At the LDA level, GaAl4As3Sb2 (11-20) (R3m) (film thickness 8.3 Å) shows a theoretical Eg of 0.85 eV.